First-principles data

## surface-bound AlI on aluminum-terminated Al₃Ti(110)
detailed balance with unit sticking on optB88-vdW//rev-vdW-DF2 results
remark: the same calculation in rev-vdW-DF2 missed its lab check on binding energies
common logarithm of the desorption rate coefficient k_des in s⁻¹ at 200 °C: -5.7
common logarithm of the desorption rate coefficient k_des in s⁻¹ at 300 °C: -1.9
common logarithm of the desorption rate coefficient k_des in s⁻¹ at 400 °C: 0.7